| Crystal | Space group | System | Functional | Result |
|---|---|---|---|---|
| Pt2HfGe | Cmcm | - | DFT-r2SCAN | atomic volume 17 Å³ per atom |
| TaNbC | P3m1 | - | DFT-r2SCAN | shear modulus G 129 GPa; Young modulus 330 GPa |
| scheelite-type ScVO4 | I41/a | Na on Sc's site | r2SCAN, against HSE06's band edges | acceptor level position above E_v 1.06 eV |
| ScOBr | Pmmn | - | DFT-HSE06 | calculated band-gap energy 4.8 eV |